DFT results

We ran GGA-PBE on ZrAlC2 (P4/mmm, tetragonal) and found that its V/N is 11.8 Å³ per atom.